At the r2SCAN+rVV10 level, the (001) CdSnAsP surface (space group I2_12_12_1, No. 24) (remark: about 0.5 eV less on a face of like energy) shows a semilocal electron affinity of 4.58 eV and a semilocal ionisation energy of 5.12 eV.